Simulation summary

methylated a-SiO2 (SiOCH model) with 2.8 Si-CH3 and 1.4 OH per nm², bis(acetylacetonato)dicarbonylruthenium adsorbed on a full inhibitor layer of bis(dimethylamino)dimethylsilane (bound by SiMe2(NMe2)2 + H* → SiC4H12N* + C2H7N; 0.7 per nm²), supercell area of 1.45 nm²
functional: r²SCAN+rVV10
remark: not checked against measurements; one patch of a glass that a learned potential made; the slab may have a lower form
molecular E_ads, negative for exothermic adsorption: -0.82 eV